DFT results

## an extra Co atom in hydrogenated amorphous silicon carbide (SiC:H) with 42% H, charge +1, Fermi level at mid-gap, mean over cells' lowest sites
r2SCAN+rVV10 on r2SCAN geometries results
remark: not checked against measurements; the glass is a bond-switching model
E_sol (ref. bulk Co): 2.23 eV
solution energy with a gas-phase Co atom as reference: -2.66 eV

## alpha-quartz SiO2, Cu-on-Si substitution, charge -1, spin 1, about C2 symmetry, nucleus: O with 2 Si at 1.60 to 1.62 Å, 4.33 Å from the atom with the most spin, mean of 2 alike
DD-PBE0 on HSE06 geometries results
isotropic ¹⁷O hyperfine constant A_iso: -2.70 MHz
anisotropic ¹⁷O hyperfine coupling constant b (A∥ = a + 2b): -0.60 MHz
¹⁷O C_Q: -5.55 MHz
N↑ − N↓ in the atom's Voronoi cell: 0.006 electrons

## dissociation of adsorbed SiH3Cl into adsorbed SiH3 and Cl on the Si-terminated (111) surface of C54-phase TiSi2 with 8.8 preadsorbed Si atoms per nm², 1.36 nm² cell
optB88-vdW//rev-vdW-DF2 results
remark: the same calculation in rev-vdW-DF2 missed its lab check on clean surfaces' barriers; the clean surface's value is doubtful
change in apparent activation energy relative to the clean surface, both measured from the gas phase: 0.27 eV

## ZnTe (F-43m, #216), 60° perfect dislocation, Burgers vector 1/2⟨110⟩, line along ⟨110⟩, glide plane (111), core structure: glide set, with a 5/7 ring and a single period, dipole array with cores 21 Å apart
dielectric-dependent r2SCAN hybrid on r2SCAN geometries results
remark: not checked against measurements; the cell has little or no gap, so it may not be converged
dislocation line energy (core + elastic), average of the Te and Zn cores: 0.798 eV/Å

## gas-phase ligand exchange Ir(acac)(CO)2 + AlH3 → IrH(CO)2 + AlH2(acac), acac: acetylacetonate
ωB97X-D3(BJ) results
molar reaction entropy Δ_rS at T = 298 K and p = 1 bar: 40.9 J/(mol K)
zero-point energy difference (products minus reactants): 5.7 kJ/mol

## beta-Si3N4 (P63/m), Si on N's site next to a vacancy of N, charge -1, spin 1/2, on the N site with 3 Si at a mean 1.74 Å and the N site with 3 Si at a mean 1.74 Å, about C1 symmetry, nucleus: N with 3 Si at 1.73 to 1.74 Å, 6.03 Å from the atom with the most spin
HSE06 results
remark: this charge is never the stable one
smallest-magnitude principal value of the ¹⁴N hyperfine tensor: 6.71 MHz
intermediate-magnitude principal value of the ¹⁴N hyperfine tensor: 6.85 MHz
principal ¹⁴N hyperfine coupling constant of largest magnitude: 9.06 MHz
core polarisation term of the ¹⁴N isotropic HFCC: -0.52 MHz

## ZrHfO4 (P2_1, #4), W-on-Zr substitution, an ordered alloy, with the pure elements as reservoirs
r2SCAN with HSE06 band edges results
remark: not checked against measurements
formation energy for E_F in the middle of the band gap: 5.17 eV
q minimizing the formation energy E_f(q) at E_F = E_g/2 above the VBM: 2 e

## gas-phase dissociation MoO2Cl(OMe) → MoO2(OMe) + Cl
CCSD(T)//ωB97X-D3(BJ) results
remark: not checked against measurements; some of this molecule's thresholds have a large triples correction
dissociation energy at 0 K: 4.29 eV